First-principles data

lone Rh adatom on an Au-doped Rh(111) surface (1/4 of top-layer sites substituted) / r2SCAN+rVV10 (remark: this method missed its lab check on metal adatoms; functionals disagree on its spin; the slab's magnetism may be an artefact; the added element's arrangement is assumed) / atomic adsorption energy with respect to the isolated atom (negative means binding): -4.132 eV
a single W adatom on Ta(110) / r2SCAN+rVV10 (remark: this method missed its lab check on metal adatoms) / atomic adsorption energy with respect to the isolated atom (negative means binding): -6.522 eV
isolated Cu adatom on two pseudomorphic Co layers grown on Cu(111) / PBEsol (remark: the same calculation in r2SCAN+rVV10 missed its lab check on metal adatoms; the added element's arrangement is assumed) / atomic adsorption energy with respect to the isolated atom (negative means binding): -3.367 eV
lone Mo adatom on two epitaxial Cu monolayers strained to the in-plane lattice of the underlying Co(0001) / RPBE (remark: the same calculation in r2SCAN+rVV10 missed its lab check on metal adatoms; the added element's arrangement is assumed) / atomic adsorption energy with respect to the isolated atom (negative means binding): -2.070 eV
one adsorbed Ni atom on an W(110) substrate / r2SCAN+rVV10 (remark: this method missed its lab check on metal adatoms) / atomic adsorption energy with respect to the isolated atom (negative means binding): -4.768 eV
a single Cu adatom on Ru(0001) with Sn in a quarter of its top layer / r2SCAN+rVV10 (remark: this method missed its lab check on metal adatoms; the slab's magnetism may be an artefact; the added element's arrangement is assumed) / atomic adsorption energy with respect to the isolated atom (negative means binding): -3.347 eV
individual Sn atom on an uncovered TiN(100) substrate / r2SCAN+rVV10 (remark: this method missed its lab check on metal adatoms; the program warned about an electronic state) / atomic adsorption energy with respect to the isolated atom (negative means binding): -3.006 eV
lone Ru adatom on two epitaxial Pd monolayers strained to the in-plane lattice of the underlying Mo(110) / r2SCAN+rVV10 (remark: this method missed its lab check on metal adatoms; the adatom is metastable, as it's lower once it enters or rearranges the surface; the adatom is partly embedded, or the surface buckles under it; probably depends on the cell's size; the added element's arrangement is assumed) / atomic adsorption energy with respect to the isolated atom (negative means binding): -4.520 eV
one adsorbed Ru atom on an Ag(100) substrate / r2SCAN+rVV10 (remark: this method missed its lab check on metal adatoms) / atomic adsorption energy with respect to the isolated atom (negative means binding): -3.028 eV
individual W atom on an uncovered ZrN(100) substrate / RPBE (remark: the same calculation in r2SCAN+rVV10 missed its lab check on metal adatoms; the program warned about an electronic state) / atomic adsorption energy with respect to the isolated atom (negative means binding): -3.482 eV
one adsorbed copper atom on a dimerized Si(100)-(2×1) surface whose dimer atoms each carry a single chlorine atom / PBEsol (remark: the same calculation in r2SCAN+rVV10 missed its lab check on metal adatoms; the adatom is metastable, as it's lower once it enters or rearranges the surface) / atomic adsorption energy with respect to the isolated atom (negative means binding): -2.496 eV
one Bi atom adsorbed on the Ta-terminated side of a clean θ-TaN(0001) slab / r2SCAN+rVV10 (remark: this method missed its lab check on metal adatoms; the program warned about an electronic state; the slab's magnetism may be an artefact) / atomic adsorption energy with respect to the isolated atom (negative means binding): -4.677 eV